rutile-structured TiO2 with Ti-site Te substitution (2 in 8 f.u.), one quasi-random Cm cell relaxed to zero stress and then held at fixed strain, undistorted rutile axes a ≤ b, single domain at 0 K by GGA-PBEsol (remark: the same calculation in r2SCAN+rVV10 missed its lab check; a very soft mode makes the permittivity uncertain along one axis; the cell is polar, so this may be a frozen ferroelectric's response; undoped rutile TiO2 comes out much too soft) -> lowest principal value of the static dielectric constant κ 93.0, intermediate principal component of the diagonalized static dielectric tensor 252, ε_static (largest eigenvalue) 445
perovskite RbTaO3, stress-free, space group Amm2, pseudocubic axes a ≤ b ≤ c, single domain at 0 K and fixed strain by r2SCAN+rVV10 with PBEsol's Born charges and ε∞ (remark: this method missed its lab check; a very soft mode makes the permittivity uncertain along one axis; functionals disagree over twofold along one direction; functionals disagree on whether it's polar; the cell is polar, so this may be a frozen ferroelectric's response; one mode may be slightly unstable; the soft mode is very sensitive to the pseudopotentials) -> lowest principal value of the static dielectric constant κ 60.0, intermediate principal component of the diagonalized static dielectric tensor 95.4, ε_static (largest eigenvalue) 5980
rutile-structured TiO2 with Ti-site Hf substitution (1 in 8 f.u.), (110) film at +2% biaxial strain, space group Cm, the ideal rutile cell's axes a ≤ b, single domain at 0 K and fixed strain by LDA (remark: the same calculation in r2SCAN+rVV10 missed its lab check; functionals disagree on whether it's polar; for one orientation of the dopants; the cell is polar, so this may be a frozen ferroelectric's response; its symmetry isn't settled; undoped rutile TiO2 comes out much too soft) -> lowest principal value of the static dielectric constant κ 88.3, intermediate principal component of the diagonalized static dielectric tensor 233, ε_static (largest eigenvalue) 2930
La/Sb co-substituted rutile TiO2 (1 La and 1 Sb per 8 f.u., each replacing one Ti), stress-free C2 phase, most stable arrangement tested, ideal rutile frame with a ≤ b, single-domain state at fixed strain and 0 K by LDA (remark: the same calculation in r2SCAN+rVV10 missed its lab check; the rutile cell is partly reconstructed; functionals give different forms of the rutile cell; the cell is polar, so this may be a frozen ferroelectric's response; undoped rutile TiO2 comes out much too soft) -> lowest principal value of the static dielectric constant κ 22.7, intermediate principal component of the diagonalized static dielectric tensor 38.2, ε_static (largest eigenvalue) 72.1